First-principles data

Task: estimate the RPBE ΔSCF on r2SCAN+rVV10 geometries result for a surface Ta atom (bonded to 2 H and 10 Ta, and to C and Si of the adsorbate; 0.2 Å above the adsorbate-free surface's top heavy atom) beside reacted SiHMe3 (split into C3H9Si (on Ta) and H (on Ta)) on adsorbate-free Ta(110) (adsorbed at a surface density of 0.81 × 10¹⁴ per cm²) (remark: its lab check passed, but had no case like this; other products may be lower).
Answer: EB(Ta 4f7/2) (EF = 0, calibrated to one experimental line) 22.25 eV and Ta 4f7/2 relative binding energy (substrate line set to zero) 0.68 eV

Task: estimate the PBEsol ΔSCF on r2SCAN+rVV10 geometries result for a surface Ta atom (bonded to 5 N, and to Cl and Mo of the adsorbate; 0.5 Å below the adsorbate-free surface's top heavy atom; one of 2 alike) beside reacted MoOCl4 (split into Cl4Mo (on N and Ta) and O (on Ta)) on bare cubic TaN(100), distorted (coverage 0.65 per nm²) (remark: its lab check passed, but had no case like this; the thin slab distorts; the surface is metastable, as it has a lower form; the slab is probably too thin, so it may be 0.4 eV off; its calibration, in a metal, may not carry over; other products may be lower).
Answer: EB(Ta 4f7/2) (EF = 0, calibrated to one experimental line) 23.90 eV